DFT results

| crystal | symmetry | case | method | remark | result |
|---|---|---|---|---|---|
| 4H-SiC | - | tungsten interstitial defect (W_i), net magnetization 1 μB (q = +1), 0 μB (q = 0) | DD-r2SCAN | such barriers missed their lab check, and real ones can be far lower | classical electron capture barrier at charge +1 from the configuration coordinate diagram 0.90 eV; Marcus barrier for electron capture in charge state +1 0.48 eV; ΔE_b for h⁺ capture (Marcus), initial charge state 0 1.66 eV |
| InGaZnO4 | P2/m | W on In's site next to a vacancy of In, Ga and Zn ordered in rows, charge 0, on the In site with 6 O at 2.15 to 2.21 Å and the In site with 6 O at 2.17 to 2.23 Å | r2SCAN meta-GGA | such values missed their lab check | mean initial-state O 1s binding energy shift of 2 atoms at 1.5 Å from the defect centre, relative to the pristine crystal 1.06 eV; mean initial-state O 1s binding energy shift of 2 atoms at 2.6 Å from the defect centre, relative to the pristine crystal 0.97 eV; initial-state ΔBE(O 1s) vs. defect-free crystal (single atom at r = 2.8 Å from defect center) -0.65 eV; initial-state ΔBE(O 1s) vs. defect-free crystal (single atom at r = 2.9 Å from defect center) -0.67 eV; initial-state O 1s core-level binding-energy shift relative to the perfect crystal (single atom 3.5 Å from the defect center, lower value of the 2 inequivalent sites at that distance) 0.37 eV; O 1s BE shift vs. defect-free bulk in the initial-state approximation (single atom 3.5 Å from the defect centre, higher-valued of 2 environments at this distance) 0.59 eV |
| β-Si3N4(0001) with 6.0 × 10¹⁴ cm⁻² OH and 6.0 × 10¹⁴ cm⁻² NH | - | reaction aniline → NHPh* + H* (by N-H scission, opening one of the surface's Si-N bonds), A = 1.50 nm², P = 10 Pa | transition-state theory on r2SCAN+rVV10 | this method missed its lab check on sticking probabilities; the slab has a lower form; with estimated vibrations | log10 of the attempt frequency for reaction from the adsorbed state in s⁻¹ at 250 °C 11.7; log10 of the first-order rate constant for reaction of the adsorbed species, in s⁻¹, at 250 °C -14.8 |
| SiMe3(OEt) adsorbed on hydroxylated monoclinic HfO2(-111), with 2.3 terminal OH and 2.3 bridging OH per nm² | - | undissociated, 0.76 molecules/nm² | r2SCAN+rVV10 | - | net atoms-in-molecules (Bader) charge on the adsorbate 0.03 e; adsorbate-induced shift of the vacuum level -0.65 eV |
| O at the Σ9 (221)[1-10] symmetric tilt grain boundary in fcc Cu | - | one solute atom per 0.77 nm² | r2SCAN meta-GGA | only its sign was checked against measurements | Rice-Wang embrittlement energy per solute atom, signed negative for embrittlers and positive for cohesion enhancers, solute at its lowest-energy site on either fracture surface -1.23 eV; change in work of separation per unit area (solute at its most stable site on either fracture surface) -0.26 J m⁻² |
| wurtzite ZnO | P63mc | Nb on Zn's site, charge +3, no free-carrier scattering, 1e20 defects/cm³ | HSE06 (partly with r2SCAN force constants) + T-matrix and Boltzmann transport | the same calculation in r2SCAN missed its lab check on dopants that give free carriers; the defect's scattering is probably a little low; the change in the bonds probably reaches beyond the atoms calculated | average defect scattering rate of 1.5 THz phonons from the force-constant difference alone 8.5 ns⁻¹; average defect scattering rate of 2 THz phonons from the force-constant difference alone 32 ns⁻¹; average defect scattering rate of 3 THz phonons from the force-constant difference alone 120 ns⁻¹; average defect scattering rate of 4 THz phonons from the force-constant difference alone 110 ns⁻¹ |
| gas-phase ion-pair formation e⁻ + pyrazole → C3H3N2⁺ (SMILES C1=C[N]N=C1) + H⁻ + e⁻ | - | - | B2GP-PLYP-D3(BJ)//ωB97X-D3(BJ) | not checked against measurements | reaction threshold energy from thermochemistry at 0 K 13.56 eV |
| (33-68)[1-100] symmetric tilt grain boundary of hcp Ru | - | - | r2SCAN meta-GGA | - | shortest ruthenium-ruthenium distance 2.28 angstrom |
| O-bound tris(dimethylamido)molybdenum fragment from the reaction of Mo(NMe2)4 with surface O-H (byproduct HNMe2) on amorphous Al2O3 having 7.2 OH per nm² | - | reaction Mo(NMe2)3* + H2 → MoH(NMe2)2* + HNMe2, surface cell area 1.11 nm² | r2SCAN+rVV10 | not checked against measurements; a structure isn't fully relaxed; one patch of a glass that a learned potential made; the path was followed in a higher electronic state; the precursor's own reaction is doubtful; the slab has a lower form | ΔE, separated reactants → adsorbed products -0.75 eV |
| gaseous RuBr | - | name: ruthenium monobromide | ωB97X-D3(BJ) | - | Ru Hirshfeld charge 0.34 e; Br Hirshfeld charge -0.34 e; Hirshfeld spin on Ru 2.90; Hirshfeld spin on Br 0.10 |
| In-Zn-O in the amorphous phase (In:Zn at. ratio 1:3) | - | O atom (bonded to 2 In and 2 Zn at 2.05 to 2.18 Å), pristine structure from quench run 1 | HSE06 on r2SCAN geometries | such values missed their lab check; a learned potential made the glass | ¹⁷O quadrupolar coupling constant C_Q -1.92 MHz |
| Mn⁺ + CO + 2e⁻ product channel in the electron ionization of gas-phase Mn(CO) | - | - | ωB97M-V//ωB97X-D3(BJ) | not checked against measurements | reaction threshold energy from thermochemistry at 0 K 7.57 eV |